Simulation summary

Task: estimate the SCAN0 result for rubidium azide [R-3m].
Answer: calculated bandgap energy 6.1 eV

Q: What does HSE06 give for SnHg4Se5 [I-4]?
A: The calculated min. direct gap is 1.373 eV.